Computed values

When the niobium tungsten chromium nitride NbW4CrN6 (P-6m2) (ferromagnetic (10-10) sheets with alternating magnetization) is calculated with PBEsol, the volume is 10.0 Å³/atom.
When C10H5ClO3 (P-1) (external pressure of 4 GPa) is calculated with HSE06+D3(BJ) (remark: doubtful), the hole conductivity effective mass (directional harmonic mean) is 5.586 m_e.
When the Co-Pt-Ni compound Co2Pt2Ni3 (C2/m) is calculated with PBEsol, the bulk modulus K is 245 GPa.
We ran GAM on YScNb3C4 (Cm) and found that its mean density of states in a window of roughly ±0.2 eV centred on EF is 0.331 states/eV per atom.
We ran PBEsol on B2SbAs (Cm) and found that its calculated band-gap energy is 0.55 eV.
We ran TM on the Nb-Mn-Ru-Ga compound NbMnRuGa (F-43m) (ε_biax = -1.5% in the (001) plane) and found that its magnetic moment is 0.23 μ_B/atom.
When the Ta-V-Pd compound TaV3Pd4 (P-1) is calculated with SG4 (remark: doubtful: it includes the strain energy of another functional's geometry), the energy relative to the ordered I4mm structure is -7.030 meV/atom.
We ran SevenNet-l3i5 (machine-learned potential) on TiAl7 (Fm-3m) and found that its volume is 16.1 Å³/atom.
When the Au-Pd compound AuPd3 (Cmmm) is calculated with HSE06 (remark: doubtful: it relaxed to a cell whose proportions differ from the given one's by over 8%), the volume is 15.6 Å³/atom.
We ran MACE-MPA-0 (machine-learned potential) on Ti2MoIr2CoAl2 (P-4m2) and found that its lowest ω_opt(Γ) (< 0 if imaginary) is 109.1 cm⁻¹.
We ran LAK on the V-Ru-Co compound V5Ru4Co (P4/mmm) and found that its magnetic moment is 0.55 μ_B/atom.
We ran LAK on ordered Al0.8Ga0.2As (I-4) and found that its calculated direct band gap is 2.675 eV.